First-principles data

formula  symmetry  method  result
RbCuF4  P21/c  r²SCAN  first-neighbor distance r(Cu–F) 1.77 Å; first-neighbor distance r(Rb–F) 2.88 Å
Cd1 O4 Pu1  Cmmm  r2SCAN+U  first-neighbor distance r(Pu–O) 1.89 Å; first-neighbor distance r(Cd–O) 2.19 Å
Ca1 F8 Pb1 Zn2  I-4  r²SCAN  first-neighbor distance r(Zn–F) 1.92 Å; first-neighbor distance r(Ca–F) 2.35 Å; first-neighbor distance r(Pb–F) 2.49 Å
Sr2Sn(OH)8  P21/c  r2SCAN+rVV10  first-neighbor distance r(O–H) 0.97 Å; first-neighbor distance r(Sn–O) 2.04 Å; first-neighbor distance r(Sr–O) 2.58 Å
Mo1 Se4 Ti4  I4/m  r²SCAN  first-neighbor distance r(Ti–Se) 2.60 Å; first-neighbor distance r(Mo–Se) 2.71 Å
Ir7 Ni2 Y3  R-3m  r²SCAN  first-neighbor distance r(Ni–Ir) 2.51 Å; Ir–Ir nearest-neighbor distance 2.61 Å; first-neighbor distance r(Y–Ni) 3.03 Å; first-neighbor distance r(Y–Ir) 3.04 Å
Cd1 Cl6 Zr1  P-31m  r2SCAN+rVV10  first-neighbor distance r(Zr–Cl) 2.48 Å; first-neighbor distance r(Cd–Cl) 2.64 Å
Ag2 Se1 Sr1 Te1  P3m1  r2SCAN+rVV10  first-neighbor distance r(Ag–Se) 2.74 Å; first-neighbor distance r(Ag–Te) 2.83 Å; first-neighbor distance r(Sr–Se) 3.09 Å
Fe8 Hf3 Ir1  R3m  r²SCAN  Fe–Fe nearest-neighbor distance 2.44 Å; first-neighbor distance r(Hf–Fe) 2.79 Å; first-neighbor distance r(Fe–Ir) 2.84 Å
Li1 Nb1 Se3  Cc  r²SCAN  first-neighbor distance r(Nb–Se) 2.48 Å; first-neighbor distance r(Li–Se) 2.59 Å
Ca2 Ga1 Ge4 Ni3  P-4m2  r²SCAN  first-neighbor distance r(Ni–Ge) 2.34 Å; first-neighbor distance r(Ga–Ge) 2.52 Å; first-neighbor distance r(Ca–Ge) 3.09 Å
C8H2Cl2N2O2  Pnma  r2SCAN+rVV10  first-neighbor distance r(H–O) 0.99 Å; first-neighbor distance r(C–N) 1.15 Å; first-neighbor distance r(C–O) 1.32 Å; C–C nearest-neighbor distance 1.40 Å; first-neighbor distance r(C–Cl) 1.71 Å
Cu1 S4 Sb2  Fd-3m  r²SCAN  first-neighbor distance r(Cu–S) 2.28 Å; first-neighbor distance r(Sb–S) 2.72 Å
Al3 La1 Y1  Cmcm  r²SCAN  Al–Al nearest-neighbor distance 2.54 Å; first-neighbor distance r(Y–Al) 3.12 Å; first-neighbor distance r(La–Al) 3.35 Å
Ga1 Mg5  P-6m2  r²SCAN  first-neighbor distance r(Mg–Ga) 2.87 Å; Mg–Mg nearest-neighbor distance 3.15 Å
Ce1 Cl2 Nd1 O2  P4mm  r2SCAN+U  first-neighbor distance r(Ce–O) 2.35 Å; first-neighbor distance r(Nd–O) 2.36 Å; first-neighbor distance r(Nd–Cl) 3.09 Å; first-neighbor distance r(Ce–Cl) 3.16 Å
Ge4 La3 Pd2 Rh2  Immm  r²SCAN  first-neighbor distance r(Rh–Ge) 2.45 Å; Ge–Ge nearest-neighbor distance 2.51 Å; first-neighbor distance r(Pd–Ge) 2.51 Å; first-neighbor distance r(La–Ge) 3.24 Å
Ag1 Al1 Ca1  P-6m2  r²SCAN  first-neighbor distance r(Ag–Al) 2.68 Å; first-neighbor distance r(Ca–Al) 3.25 Å
Pu1 Te4 Tl2 Zn2  C2/m  r2SCAN+rVV10  first-neighbor distance r(Zn–Te) 2.64 Å; first-neighbor distance r(Pu–Te) 3.14 Å; first-neighbor distance r(Tl–Te) 3.48 Å
Ag1 Mn1 P2 S6  C2  r2SCAN+rVV10  first-neighbor distance r(P–S) 2.01 Å; first-neighbor distance r(Mn–S) 2.41 Å; first-neighbor distance r(Ag–S) 2.68 Å
NaLu(CO3)2  C2/c  r²SCAN  first-neighbor distance r(C–O) 1.28 Å; first-neighbor distance r(Lu–O) 2.18 Å; first-neighbor distance r(Na–O) 2.38 Å
Ba3PbSn2O9  P-3m1  r²SCAN  first-neighbor distance r(Sn–O) 2.06 Å; first-neighbor distance r(Pb–O) 2.15 Å; first-neighbor distance r(Ba–O) 2.95 Å
Al5 Mn1 Ni2  I4/mmm  r²SCAN  first-neighbor distance r(Ni–Al) 2.45 Å; first-neighbor distance r(Mn–Al) 2.73 Å
SrPtGe  P-6m2  r²SCAN  first-neighbor distance r(Pt–Ge) 2.46 Å; first-neighbor distance r(Sr–Pt) 3.37 Å
Ba2 Cu1 O6 Po1  Fm-3m  r²SCAN  first-neighbor distance r(Cu–O) 2.04 Å; first-neighbor distance r(Po–O) 2.09 Å; first-neighbor distance r(Ba–O) 2.92 Å
C18H14ClNO4  P-1  r2SCAN+rVV10  first-neighbor distance r(H–O) 0.97 Å; first-neighbor distance r(C–H) 1.08 Å; first-neighbor distance r(C–O) 1.20 Å; C–C nearest-neighbor distance 1.38 Å; first-neighbor distance r(C–N) 1.40 Å; first-neighbor distance r(C–Cl) 1.84 Å
Ca3 Ni1 Si3  C2/m  r²SCAN  first-neighbor distance r(Ni–Si) 2.38 Å; Si–Si nearest-neighbor distance 2.43 Å; first-neighbor distance r(Ca–Si) 2.93 Å
Fe6 Ni5 Pt1  Cmmm  r²SCAN  Ni–Ni nearest-neighbor distance 2.48 Å; first-neighbor distance r(Fe–Ni) 2.49 Å; first-neighbor distance r(Ni–Pt) 2.58 Å
Ca3Ag4Al2  C2/m  r²SCAN  first-neighbor distance r(Ag–Al) 2.63 Å; first-neighbor distance r(Ca–Ag) 3.06 Å
Ag1 Cu1 Ir1 Mg3 Y3  P-6  r²SCAN  first-neighbor distance r(Mg–Cu) 2.70 Å; first-neighbor distance r(Y–Ir) 2.90 Å; first-neighbor distance r(Mg–Ag) 2.94 Å
Br6 K1 Np1 Sn1  P-31c  r2SCAN+U  first-neighbor distance r(Np–Br) 2.91 Å; first-neighbor distance r(Sn–Br) 2.99 Å; first-neighbor distance r(K–Br) 3.32 Å
Ge6 Rh4 Sc1  I-42m  r²SCAN  first-neighbor distance r(Rh–Ge) 2.38 Å; first-neighbor distance r(Sc–Rh) 2.94 Å